Sr₄NbVO₈ (space group Cmmm, orthorhombic) by r2SCAN+U -> minimum niobium–oxygen bond distance d_min 1.96 Å, minimum vanadium–oxygen bond distance d_min 1.99 Å, minimum strontium–oxygen bond distance d_min 2.43 Å
Na₂UNp₂S₆ (space group C2/m, monoclinic) by r2SCAN+rVV10 -> magnetization 0.42 T
rhombohedral C₃H₉In by r2SCAN+rVV10 -> electron effective mass m_n* (density of states) 0.73 m₀, effective DOS N_c (T = 300 K) 1.6e+19 cm⁻³, gap to the next-higher conduction band 0.65 eV, m_h* 8.3 m₀, density-of-states mass m_d* for holes 13 m₀, effective valence band density of states (300 K) 1.2e+21 cm⁻³
Sm₂Re₃Si₅ (space group P4/mnc, tetragonal) by r2SCAN -> enthalpy of formation -0.62 eV atom⁻¹
HfFeCo₄ (space group F-43m, cubic) by r2SCAN -> shear modulus of elasticity 77.1 GPa, Young's modulus E 204 GPa, transverse contraction ratio 0.32, mass density 10.3 g/cc, K 190 GPa, universal anisotropy index (5G_V/G_R + K_V/K_R − 6) 1.0
Sc₃Cu₄Si₄ (space group Immm, orthorhombic) by r2SCAN -> Sc 3d partial density of states at the Fermi level per eV per Sc atom 0.76, Cu 3d partial density of states at the Fermi level per eV per Cu atom 0.10, Si 3p partial density of states at the Fermi level per eV per Si atom 0.26
Ni₂Ge (space group P-1, triclinic) by HSE06 -> theoretical energy gap 0.00 eV
W₂O₂(PO₄)(P₂O₇) (space group P-1, triclinic) by r2SCAN+U -> stiffness coefficient c24 9.3 GPa, stiffness coefficient c25 0.2 GPa, stiffness coefficient c26 1.6 GPa, stiffness coefficient c34 6.9 GPa, stiffness coefficient c35 11.6 GPa, stiffness coefficient c36 -11.9 GPa
BaCaMgAs2 (space group Cmc21) by r2SCAN+rVV10 -> V_zz(Ba) 5.80 ×10²¹ V/m², asymmetry parameter of the electric field gradient at Ba 0.99, unsigned quadrupole coupling constant (QCC) of Ba 33.1 MHz, max. NQR freq. (Ba) 19.1 MHz, V_zz(Ca) 1.70 ×10²¹ V/m², asymmetry parameter of the electric field gradient at Ca 0.30
HgCd₂Te₂Se (space group Cmc2₁, orthorhombic) by r2SCAN+rVV10 -> electron band mass 0.07 m₀
KTi(SO₄)₂·H₂O (space group P2₁/m, monoclinic) by r2SCAN+U -> electron effective mass m_n* (density of states) 5.9 m₀, effective DOS N_c (T = 300 K) 3.6e+20 cm⁻³, energy separation to the next conduction band of the same spin 0.01 eV, opposite-spin CB edge relative to the overall CB minimum 0.65 eV, m_h* 16 m₀, density-of-states mass m_d* for holes 13 m₀
NaCl₂F₈ (space group C2/c, monoclinic) by r2SCAN shifted to the HSE06 gap -> theoretical absorption onset relative to the band gap 0.06 eV, photon energy hν at the 10 per micron onset of direct absorption 1.35 eV, α at 589 nm (direct transitions only) 0.42 per μm, ideal solar cell efficiency for a 0.5 μm thick absorber with direct absorption only 19.2 %
TiTaNb₂Mo (space group P2₁/m, monoclinic) by r2SCAN -> V_zz(Ti) -1.24 ×10²¹ V/m², asymmetry parameter of the electric field gradient at Ti 0.93, unsigned quadrupole coupling constant (QCC) of Ti 7.38 MHz, max. NQR freq. (Ti) 1.43 MHz, V_zz(Ta) -3.14 ×10²¹ V/m², asymmetry parameter of the electric field gradient at Ta 0.07
TlSbTe₂ (space group R-3m, rhombohedral) by r2SCAN+rVV10 -> stiffness coefficient c11 71.4 GPa, stiffness coefficient c12 16.4 GPa, stiffness coefficient c13 26.3 GPa, stiffness coefficient c33 44.7 GPa, stiffness coefficient c44 32.7 GPa, stiffness coefficient c14 18.1 GPa
Mo₃Ni (space group Cmmm, orthorhombic) by r2SCAN -> real dielectric function ε_1(633 nm) -1.4, imaginary relative permittivity (2nk) at 633 nm 34
CoSeCl (space group P3m1) by r2SCAN+rVV10 -> ab-plane hole mass 2.8 m₀, m*_h,∥c 4.2 m₀
CaPtAuIn₂ (space group P4/nmm, tetragonal) by r2SCAN -> average Bader volume of Ca 15.4 Å^3, average Bader volume of Pt 30.4 Å^3, average Bader volume of Au 26.9 Å^3, average Bader volume of In 21.1 Å^3
C₁₂H₁₁ClN₄O (space group P-1, triclinic) by r2SCAN -> E_g (r2SCAN, no SOC) 3.06 eV
Sr₁₁Re₄O₂₄ (space group I4₁/a, tetragonal) by r2SCAN -> volume per atom 14.1 Å³ per atom
LaYAg₃ (space group Cmcm, orthorhombic) by r2SCAN -> 4d-projected electron count per Ag site in the occupied bands 9.8, normalized first moment of the occupied Ag 4d projected density of states about E_F -5.16 eV
Mn₂Co₄Ga₂C (space group I4/mmm, tetragonal) by r2SCAN -> 4p-projected electron count per Ga site in the occupied bands 2.5, normalized first moment of the occupied Ga 4p projected density of states about E_F -3.98 eV, 2p-projected electron count per C site in the occupied bands 3.5, normalized first moment of the occupied C 2p projected density of states about E_F -5.50 eV
La6CoRu2 (space group P21/c), 99Ru Mössbauer spectrum by r2SCAN -> Ru isomer shift δ (vs. Ru metal) 0.09 mm/s, Ru quadrupole coupling constant -0.70 mm/s, V_zz(Ru) -9.08 ×10²¹ V/m², asymmetry parameter of the electric field gradient at Ru 0.07
Hf₄Fe₃Cu (space group P4/mmm, tetragonal) by r2SCAN -> interband part of Im ε(ω) at a photon energy of 3 eV 17, interband part of Im ε(ω) at a photon energy of 5 eV 11
Ba2LaBiO6 (space group R-3) by r2SCAN -> unsigned quadrupole coupling constant (QCC) of La 28.0 MHz, max. NQR freq. (La) 5.99 MHz, V_zz(Bi) 0.61 ×10²¹ V/m², asymmetry parameter of the electric field gradient at Bi 0.00, unsigned quadrupole coupling constant (QCC) of Bi 6.19 MHz, max. NQR freq. (Bi) 1.03 MHz